Q: What does HSE06 on r2SCAN geometries give for an O atom (bonded to 2 In and 2 Ga at 1.94 to 2.25 Å) in amorphous mixed oxide of indium, gallium and zinc in the atomic proportions 4:2:3 (defect-free, melt-quenched sample 2) (remark: such values missed their lab check; a learned potential made the glass)?
A: The electric quadrupole coupling constant C_Q of the O-17 nucleus is 3.75 MHz.

Q: What does r²SCAN give for an O atom (bonded to 2 Ga and 1 Zn at 1.81 to 1.93 Å) in melt-quenched amorphous InGaZnO4 (quench rate 3 K/ps) (defect-free, melt-quenched sample 3) (remark: such values missed their lab check; a learned potential made the glass)?
A: The electric quadrupole coupling constant C_Q of the O-17 nucleus is 5.24 MHz and the quadrupolar asymmetry parameter ηQ is 0.48.

Q: What does LAK on r2SCAN geometries give for an O atom (bonded to 3 In and 1 Zn; to 2 In, 1 Ga and 1 Zn without the defect; 2.71 Å from the defect) at an O vacancy (charge +2; the missing O was bonded to 3 In and 1 Zn; nearest metals In at 2.2 Å, In at 2.2 Å, In at 2.4 Å, Zn at 2.9 Å and In at 3.6 Å) in amorphous mixed oxide of indium, gallium and zinc in the atomic proportions 2:1:1 (remark: such values missed their lab check; a learned potential made the glass; includes a lasting rearrangement of the glass)?
A: The electric quadrupole coupling constant C_Q of the O-17 nucleus is 1.92 MHz.

Task: estimate the HSE06 on r2SCAN geometries result for an O atom (bonded to 2 In and 2 Zn; to 2 In and 3 Zn without the defect; 2.79 Å from the defect) at an O vacancy holding one H (charge -1; as H on metal; the missing O was bonded to 2 In and 2 Zn; nearest metals Zn at 1.8 Å, In at 2.0 Å, In at 2.3 Å, Zn at 2.4 Å and Zn at 3.3 Å) in amorphous In-Zn oxide (In:Zn = 1:3) (remark: such values missed their lab check; a learned potential made the glass; it may ionize in a larger cell; metals trap two of the electrons, and in HSE06 such forms are almost never as stable as charge +1).
Answer: electric quadrupole coupling constant C_Q of the O-17 nucleus -2.19 MHz